Simulation summary

LC-ωPBE-D3(BJ)/SMD//B3LYP-D4 with no outer waters gives the aqueous conversion of [Hf(C10H12N2O8)(H2O)2] (dodecahedral, singlet, ligand bound by 2 amine N and 4 carboxyl O) to [Hf(C10H12N2O8)(H2O)] (pentagonal bipyramidal, singlet, ligand bound by 2 amine N and 4 carboxyl O) (balanced by liquid water; ligand, in any protonation state: ethylenediaminetetraacetate) (remark: not checked against measurements) a standard Gibbs energy change at 25 °C of 13.0 kJ/mol.